First-principles data

Within DFT-r2SCAN, the P$_\text{C}$-Be$_\text{Si}$ complex in 4H-SiC (4H polytype, charge +1, on the Si site with 4 C at 1.89 to 1.90 Å and the C site with 4 Si at 1.89 Å) (remark: such values missed their lab check; the ground state's spin is unsure) is found to have an initial-state C 1s binding-energy shift from the perfect crystal (one atom 2.2 Å from the defect's centre, the 3rd highest in value of 3 sorts there) of -0.01 eV, an initial-state C 1s binding-energy shift from the perfect crystal (one atom 2.2 Å from the defect's centre, the 2nd highest in value of 3 sorts there) of 0.11 eV, an initial-state C 1s binding-energy shift from the perfect crystal (one atom 2.2 Å from the defect's centre, the highest in value of 3 sorts there) of 0.50 eV, an initial-state C 1s binding-energy shift from the perfect crystal (mean over 2 atoms 3.4 Å from the defect's centre) of 0.39 eV, an initial-state C 1s binding-energy shift from the perfect crystal (mean over 2 atoms 4.2 Å from the defect's centre, the lower in value of 2 sorts there) of 0.60 eV and an initial-state C 1s binding-energy shift from the perfect crystal (one atom 4.2 Å from the defect's centre, the higher in value of 2 sorts there) of 0.66 eV.